First-principles data

PBEsol ΔSCF on r²SCAN+rVV10 geometries predicts that a C atom (bonded to H and 2 C; C-C 1.37 to 1.44 Å) of intact adsorbed pyrrole on dried a-SiO₂ with strained, exposed Si atoms and 1.4 free OH groups per nm² (θ = 0.69 nm⁻²) (remark: its lab check passed, but had no case like this; one small patch, and a learned potential made the glass; the surface is metastable, as it has a lower form; less sure, as electrons probably drifted into a level that the hole pulls down) has a binding energy E_b of the carbon 1s level with respect to the vacuum level of the surface without adsorbates (calibrated to one measured line) of 291.56 eV.